Simulation summary

| Compound | System | Theory | Remark | Result |
|---|---|---|---|---|
| a Ge dangling bond (backed by two Si and one Ge) near the interface of SiO2 on relaxed Si0.5Ge0.5(001) | 0.9 Å into the Si0.5Ge0.5 from interface 1 | TASK | one site in one model; one charge is only metastable; the same calculation in HSE06 failed its lab check on Si and SiC | transition level above valence band of Si0.5Ge0.5 (+1/0) -0.67 eV |
| Si vacancy near the interface of pseudomorphic Si0.5Ge0.5 on Si(001) | 3.5 Å deep in Si0.5Ge0.5 from interface 1, site coordinated by 2 Ge and 2 Si | r²SCAN | one site in one model; the same calculation in HSE06 missed its lab check | transition level above valence band of Si0.5Ge0.5 (0/-1) 0.16 eV; transition level above valence band of Si0.5Ge0.5 (-1/-2) 0.27 eV |
| Si₂Ge≡Si• defect at a HfO2/SiO2 dielectric on Si0.5Ge0.5(001) pseudomorphic to Si | 0.6 Å beneath interface 1 in Si0.5Ge0.5, upper (001) Si0.5Ge0.5–SiO2 interface | HSE06 | one site in one model; one charge is only metastable; this method failed its lab check on Si and SiC | transition level above valence band of Si0.5Ge0.5 (+1/0) -0.21 eV; transition level below conduction band of Si0.5Ge0.5 (+1/0) 0.95 eV; transition level above valence band of amorphous SiO2 (+1/0) 4.28 eV; transition level below conduction band of amorphous SiO2 (+1/0) 3.19 eV; transition level above valence band of amorphous HfO2 (+1/0) 3.50 eV; transition level below conduction band of amorphous HfO2 (+1/0) 2.06 eV |